CsRbInBr5 (space group Pmmm) by B3LYP (remark: doubtful: the cell and its end members may not have kept one structure) -> ΔH_mix relative to Cs₂InBr₅ (P4/mmm) and Rb₂InBr₅ (P4/mmm) 0.126 meV atom⁻¹